Compound & Symmetry & System & Functional & Remark & Result \\
\hline
Ge3Hg4SiTe4 & P3m1 & under biaxial strain of -0.75% in the (0001) plane & HSE06 & - & density of states within about 0.4 eV of the Fermi level 0.124 states/eV per atom; energy relative to the unstrained cell 0.417 meV/atom; mean in-plane stress, positive in tension -0.295 GPa \\
Al3As4Ga & P2/m & - & r2SCAN+rVV10 & - & density of states within about 0.4 eV of the Fermi level 0.261 states/eV per atom \\
RhSi2 & Fm-3m & - & MS-B86bl & - & density of states within about 0.4 eV of the Fermi level 0.323 states/eV per atom \\
Hf2Zr3VN6 & P-62m & - & HSE06 & - & density of states within about 0.4 eV of the Fermi level 0.211 states/eV per atom; spin polarisation near the Fermi level 8.45 %; largest spin moment on one atom 1.631 μB \\
Pb5SnS5Te & P3m1 & -3% biaxial strain in the (11-20) plane & rMS-RPBEl & - & density of states within about 0.4 eV of the Fermi level 0.068 states/eV per atom \\
Al2Ir2PtRh & P4mm & - & HSE06 & doubtful & density of states within about 0.4 eV of the Fermi level 0.463 states/eV per atom \\
AlGa2In3P6 & C2/m & - & r²SCAN & - & density of states within about 0.4 eV of the Fermi level 0.456 states/eV per atom; shear modulus (Hill average) 36.31 GPa; Young's modulus (Hill average) 96.21 GPa; highest zone-centre vibration of the computed cell 275.5 cm⁻¹; Poisson's ratio (Hill average) 0.325; longitudinal speed of sound in a polycrystal 5.198 km/s \\
AgGe2PdSr & F222 & - & HSE06 & - & density of states within about 0.4 eV of the Fermi level 0.355 states/eV per atom \\
SiZn2 & Fm-3m & - & LDA & doubtful & density of states within about 0.4 eV of the Fermi level 0.274 states/eV per atom \\
FeLa2O6Ti & P21/c & - & PBEsol & - & density of states within about 0.4 eV of the Fermi level 0.308 states/eV per atom; spin polarisation near the Fermi level -99.12 %; largest spin moment on one atom 3.459 μB \\
Pd10TaV & C2/m & - & HSE06 & - & density of states within about 0.4 eV of the Fermi level 0.345 states/eV per atom; spin polarisation near the Fermi level 8.92 %; largest spin moment on one atom 1.965 μB \\
CGe2PbSi3Sn & Pm & - & optB88-vdW & doubtful & density of states within about 0.4 eV of the Fermi level 0.316 states/eV per atom \\